Formula  Case  Theory  Remark  Q_Bader of Zr (final state, incl. core-hole charge) [e]
clean monoclinic ZrO₂(1̄11) slab  surface Zr atom (bonded to 6 O, and to O of the adsorbate; 1.4 Å below the adsorbate-free surface's top heavy atom; one of 3 alike) beside intact adsorbed dicobalt hexacarbonyl tert-butylacetylene, surface coverage 0.75 nm⁻²  r2SCAN on r2SCAN+rVV10 geometries  at best metastable, as a reacted form is lower; less sure, as electrons probably drifted into a level that the hole pulls down  2.69